Simulation summary

1. one Ag atom on free-standing monolayer 1H-MoS2 with two S vacancies, one in each face and as close as they can be, at 2% biaxial tension: rev-vdW-DF2 on r2SCAN+rVV10 geometries (remark: the same calculation in r2SCAN+rVV10 missed its lab check) transition-state energy for passing through the sheet, relative to an adatom on the pristine sheet 1.20 eV